DFT results

Compound, Symmetry, Theory, Remark, Average DOS within approximately ±0.2 eV of the Fermi level [states/eV per atom], Average Fermi velocity [10⁵ m/s]
C1 Cr2 O1, No. 187, WC, doubtful, 0.788, 3.460